Relaxed structures from a DFT study of the etch step (*Ge)SiBr3 + H(g) → *Ge• + SiHBr3(g) (H• breaking the last Si-Ge back bond, from the Si side) on Ge(111), with one H on each top Ge atom

They can include metastable forms and reference structures, such as a clean host or a free molecule. Learned potentials proposed many of the starting structures, and made any amorphous part.

A slab (3 Br, 54 Ge, 18 H and 1 Si atoms, net moment 1 μB), relaxed in r2SCAN+rVV10 with the first 27 atoms held:
76
Lattice="11.9997 0 0 -5.9999 10.3921 0 0 0 27.5" pbc="T T F"
H 0 0 6
H 4 0 6
H 8 0 6
H -2 3.464 6
H 2 3.464 6
H 6 3.464 6
H -4 6.928 6
H 0 6.928 6
H 4 6.928 6
Ge 0 0 7.541
Ge 4 0 7.541
Ge 8 0 7.541
Ge -2 3.464 7.541
Ge 2 3.464 7.541
Ge 6 3.464 7.541
Ge -4 6.928 7.541
Ge 0 6.928 7.541
Ge 4 6.928 7.541
Ge 0 2.309 8.358
Ge 4 2.309 8.358
Ge 8 2.309 8.358
Ge -2 5.773 8.358
Ge 2 5.773 8.358
Ge 6 5.773 8.358
Ge -4 9.237 8.358
Ge 0 9.237 8.358
Ge 4 9.237 8.358
Ge -0.002 2.311 10.794
Ge 4.002 2.315 10.788
Ge 8.006 2.31 10.793
Ge -1.998 5.768 10.794
Ge 2.002 5.772 10.802
Ge 6.002 5.772 10.801
Ge -4.004 9.233 10.788
Ge 0.008 9.233 10.788
Ge 4.002 9.237 10.801
Ge 2.005 1.152 11.581
Ge 6.001 1.152 11.581
Ge 10.003 1.152 11.622
Ge 0.004 4.617 11.622
Ge 4.004 4.62 11.629
Ge 8.004 4.617 11.621
Ge -1.997 8.083 11.582
Ge 2.007 8.079 11.628
Ge 6.001 8.079 11.629
Ge 2.011 1.149 14.004
Ge 5.997 1.149 14.005
Ge -1.996 8.088 14.005
Ge 10.004 1.151 14.066
Ge 0.006 4.617 14.066
Ge 4.005 4.598 14.083
Ge 8.006 4.616 14.065
Ge 1.989 8.089 14.082
Ge 6.021 8.088 14.083
Ge 0.026 0.017 14.832
Ge 7.985 0.018 14.833
Ge 1.998 3.433 14.834
Ge 6.016 3.434 14.834
Ge -1.993 3.46 14.845
Ge -3.966 6.93 14.834
Ge -0.022 6.932 14.833
Ge -1.995 10.389 14.801
Ge 4.006 6.925 14.853
H -1.993 10.389 16.342
H 0.1 0.064 16.366
H 7.916 0.063 16.367
H 1.994 3.345 16.368
H 6.025 3.349 16.368
H -1.991 3.458 16.387
H -3.887 6.964 16.368
H -0.094 6.969 16.368
Si 4.003 6.928 17.241
Br 2.21 5.899 18.056
Br 5.785 5.901 18.082
Br 4 8.998 18.05
H 3.768 7.165 20.482

A molecule (3 Br, 1 H and 1 Si atoms), relaxed in r2SCAN+rVV10:
5
pbc="F F F"
Si -0.002 0.001 0.134
Br -2.063 -0.152 -0.611
Br 1.172 -1.727 -0.543
Br 0.919 1.862 -0.583
H -0.026 0.016 1.603
